r2SCAN+rVV10 gives orthorhombic Si₂CN₄ (100) covered by hexagonal MgTe (10-10) a work of separation of 0.62 J/m², a shortest distance across of 2.10 Å and an interface dipole of 1.40 eV.
r2SCAN+rVV10 predicts that rhombohedral LaAlO₃ (10-14) covered by monoclinic Cu₂SnS₃ (010) has a work of separation of 1.35 J/m², a shortest distance across of 2.13 Å and an interface dipole of 1.14 eV.
r2SCAN+rVV10 predicts that Nb(110) on TiB(101) (FeB structure) has a work of separation of 5.29 J/m², a work of adhesion (at most twice the metal's surface energy) of 4.96 J/m², a contact angle of 0 degrees and a spacing of 1.61 Å.
r2SCAN+rVV10 gives face-centered cubic Ac (110) covered by cubic CoAl (110) a work of separation of 2.27 J/m², a shortest distance across of 2.54 Å and a contact potential of 2.19 eV.